Relaxed structures from a DFT study of a free-standing (001) film of 5 cation layers cut from θ (C2/m) Al2O3; indexed on a 11.8 × 2.9 × 5.6 Å cell, bare

They can include metastable forms, forms that only their symmetry keeps from distorting, and reference structures, such as a clean host or a free molecule. Many lattices were held, and may come from another functional. Learned potentials proposed many of the starting structures, and made any amorphous part.

A film (10 Al and 15 O atoms), relaxed in r2SCAN+rVV10:
25
Lattice="2.9037 0 0 1.4518 5.8857 0 0 0 27.1" pbc="T T F"
O 2.902 1.427 7.015
Al 1.45 1.025 7.721
O 2.902 5.105 8.209
Al 1.45 4.24 8.976
O 1.45 2.319 9.248
O 2.902 4.094 10.335
Al 2.902 2.286 10.613
O 2.902 0.424 10.779
Al 2.902 5.515 11.352
O 1.45 2.399 11.829
O 2.902 5.062 13.032
Al 1.45 2.198 13.557
O 2.902 1.251 13.876
Al 1.451 5.299 14.175
O 1.451 3.515 14.798
O 2.903 5.46 15.552
Al 2.903 3.69 16.264
O 2.903 1.87 16.388
Al 1.451 0.978 16.615
O 1.451 3.852 17.431
O 1.451 0.6 18.294
Al 2.903 0.647 19.292
Al 1.451 3.532 19.255
O 2.903 2.475 19.588
O 1.451 5.031 20.085

A film (10 Al and 15 O atoms), relaxed in r2SCAN+rVV10:
25
Lattice="2.9037 0 0 1.4518 5.8857 0 0 0 27.3" pbc="T T F"
O 1.771 1.081 6.994
Al 0.319 0.871 7.782
O 1.771 4.878 8.284
Al 3.223 4.013 8.8
O 3.223 2.226 9.105
O 3.223 4.143 10.559
Al 3.223 2.375 10.962
O 0.319 0.539 11.152
Al 3.223 5.533 11.553
O 1.771 2.526 12.051
O 3.223 5.088 13.255
Al 1.771 2.261 13.789
O 3.223 1.313 14.075
Al 1.771 5.348 14.377
O 1.771 3.567 15.028
O 3.223 5.518 15.767
Al 3.223 3.748 16.486
O 3.223 1.924 16.603
Al 1.772 1.032 16.834
O 1.771 3.908 17.653
O 1.772 0.659 18.514
Al 0.32 0.705 19.513
Al 1.772 3.589 19.477
O 3.223 2.532 19.81
O 1.772 5.089 20.306
